Calculated properties

Formula & Symmetry & System & Method & Remark & Substitution energy [eV] \\
\hline
Co3S4 & I41/amd & Zn substituting for Co (4-fold site), 1 in 12 & PBE & - & -0.16 \\
Hf₂CSn MAX phase & - & Ga replacing Sn, sublattice concentration 1/8 & PET-MAD-S 1.6 (machine-learned potential) & - & -0.07 \\
AgNO2 & Imm2 & S substituting for N, 1 in 8 & PET-OMat-S+D3(BJ) (machine-learned potential) & - & -1.35 \\
trigonal CdHgSe₂ & P3m1 & Au replacing Cd, sublattice concentration 1/9 & PBEsol & - & 1.87 \\
As2Te3 & C2/m & P substituting for Te (site 2 of 3), 1 in 18 & PBE+D3(BJ) & doubtful & 0.74 \\
trigonal Pt₃TeSe₅ & P3m1 & Sb replacing Se (site 3 of 5), sublattice concentration 1/20 & PBE+D3(BJ) & - & 0.05 \\
Ge7Si9 & P3m1 & Al substituting for Si (site 4 of 9), 1 in 27 & SevenNet-0 (machine-learned potential) & - & 0.22 \\
hexagonal tantalum(IV) selenide & P6₃/mmc & Bi replacing Ta, sublattice concentration 1/8 & PBE+D3(BJ) & - & 3.42 \\
pyrochlore La2Ti2O7 & Fd-3m & Sn substituting for Ti, 1 in 8 & PW91 & doubtful: it includes the strain energy of another functional's geometry & 4.23 \\
monoclinic Cu₃Se₂ & Cm & Cl replacing Se, sublattice concentration 1/12 & PET-OMAD-S (machine-learned potential) & - & -0.01 \\
trigonal Bi₄SeS & P3̄m1 & Cl replacing S, sublattice concentration 1/6 & PET-OMAD-S (machine-learned potential) & doubtful: it includes the strain energy of another functional's geometry & -0.93 \\
tetragonal InB₂P₂As & I4̄m2 & C replacing P, sublattice concentration 1/10 & PET-OMat-S (machine-learned potential) & - & 1.33 \\
rhombohedral Al₅P₄As & R3m & C replacing P (site 1 of 4), sublattice concentration 1/12 & revPBE & doubtful: it includes the strain energy of another functional's geometry & 2.41 \\
Pt2SSe3 & P3m1 & Br substituting for Se (site 1 of 3), 1 in 12 & MACE-MPA-0 (machine-learned potential) & doubtful: it includes the strain energy of another functional's geometry & 0.28 \\
rhombohedral ZrTiN₂ & R3̄m & O replacing N (next to 3 Ti and 3 Zr), sublattice concentration 1/16 & r2SCAN & - & -1.62 \\
GeSiO4 & C2221 & N substituting for O (site 1 of 2), 1 in 16 & WC & doubtful: it includes the strain energy of another functional's geometry & 4.55 \\
rhombohedral strontium nitride bromide & R3̄m & C replacing N, sublattice concentration 1/7 & PBE & - & 3.48 \\
CuAu-ordered Ga₂PAs & - & C replacing P, sublattice concentration 1/8 & vdW-DF & doubtful: it includes the strain energy of another functional's geometry & 2.65 \\
Al₂InGaTeSe₃ & - & Pb replacing Al (next to 1 Ga and 3 Se) in a sheet, sublattice concentration 1/8 & PBEsol+D3(BJ) & doubtful: it includes the strain energy of another functional's geometry & 1.79 \\
Ru5Ir & R32 & Co substituting for Ir, 1 in 4 & LDA & doubtful: it includes the strain energy of another functional's geometry & 0.51 \\
trigonal W₂S₂SeTe & P3m1 & Mo replacing W (next to 3 S and 3 Te), sublattice concentration 1/8 & rev-vdW-DF2 & - & -0.45 \\
tetragonal lithium zinc thiophosphate & I4̄ & Sn replacing P, sublattice concentration 1/5 & PBEsol & - & 1.43 \\
Ga4TeSe2S & P3m1 & P substituting for S, 1 in 4 & PET-OMat-S+D3(BJ) (machine-learned potential) & - & 1.30 \\
Zr2W2C3 & R3m & V substituting for W (site 1 of 2), 1 in 8 & LDA & doubtful: it includes the strain energy of another functional's geometry & -0.44 \\